When a Ga atom (bonded to 4 O; 2.63 Å from the defect) at interstitial H (charge -1; as H on metal; nearest metals Ga at 1.5 Å, Ga at 2.2 Å, Ga at 2.6 Å, Ga at 3.2 Å and Ga at 3.3 Å) in In-Ga-O in the amorphous phase (In:Ga at. ratio 1:5) is calculated with HSE06 on r²SCAN geometries (remark: such values missed their lab check; a learned potential made the glass; usually not the lowest form at this charge), the ⁷¹Ga NMR quadrupolar coupling parameter C_Q is 28.7 MHz.
We ran r²SCAN on a Ga atom (bonded to 5 O at 1.83 to 2.05 Å) (the higher in coupling of 2 such) in Ga-Zn-O in the amorphous phase (Ga:Zn at. ratio 5:1) (defect-free quenched configuration #8) (remark: such values missed their lab check; a learned potential made the glass) and found that its ⁷¹Ga NMR quadrupolar coupling parameter C_Q is -15.6 MHz and its asymmetry parameter η of the electric field gradient tensor is 0.39.
When a Ga atom (with a share of the trapped electrons; neighbours O at 1.85, 1.91 and 1.92 Å; nearest metal Ga at 2.37 Å; 1.66 Å from the defect) at an O vacancy holding one H (charge -1; as H on metal; the missing O was bonded to 3 Ga; nearest metals Ga at 1.7 Å, Ga at 1.7 Å, Ga at 1.7 Å, Ga at 3.5 Å and Ga at 3.7 Å) in amorphous In-Ga-Zn-O (In:Ga:Zn = 1:4:1) is calculated with LAK on r²SCAN geometries (remark: such values missed their lab check; a learned potential made the glass; metals trap two of the electrons, and in HSE06 such forms are almost never as stable as charge +1; the sign means little, as η is near 1), the ⁷¹Ga NMR quadrupolar coupling parameter C_Q is -19.6 MHz and the asymmetry parameter η of the electric field gradient tensor is 0.85.